* CuCoZr$_{4}$ (Cmmm, no. 65): r²SCAN+rVV10 density of electronic states g(E) within roughly 0.2 eV on either side of the Fermi level 0.646 states/eV per atom
* TiNb2Mo2N5 (P3m1): r²SCAN+SOC density of electronic states g(E) within roughly 0.2 eV on either side of the Fermi level 0.343 states/eV per atom
* CuGaTe2 (R-3m): r2SCAN density of electronic states g(E) within roughly 0.2 eV on either side of the Fermi level 0.577 states/eV per atom, mean Fermi velocity ⟨v$_{F}$⟩ 6.846 10⁵ m/s, intraband plasma frequency ω$_{p}$ (isotropic average) 6.039 eV, basal-plane Drude plasma energy ħω_p 6.008 eV, c-axis Drude plasma frequency 6.101 eV, direction-averaged ρλ 10.61 10⁻¹⁶ Ω m²
* Pt$_{4}$Mo (I4/m, no. 87), +1% (001) biaxial strain, out-of-plane dimension fixed: BLYP density of electronic states g(E) within roughly 0.2 eV on either side of the Fermi level 0.932 states/eV per atom